r²SCAN predicts that an O atom (bonded to 1 In and 2 Ga; to 2 In and 2 Ga without the defect; 3.65 Å from the defect) at interstitial H (charge -1; as a hydroxyl; nearest metals Ga at 2.6 Å, Zn at 2.6 Å, Ga at 2.7 Å, Zn at 2.7 Å and In at 3.0 Å) in a-InGaZnO4 (cooling rate 270 K/ps) (remark: not checked against measurements; a learned potential made the glass; it may ionize in a larger cell; metals trap two of the electrons, and in HSE06 such forms are almost never as stable as charge +1; includes a lasting rearrangement of the glass; without the cell's charged background, about 0.2 eV higher per unit of positive charge; with the core hole its sign may differ) has an initial-state chemical shift of the O 1s binding energy from its mean in the defect-free film of -0.04 eV and an initial-state O 1s core-level binding energy shift relative to the same atom in the defect-free structure of -0.40 eV.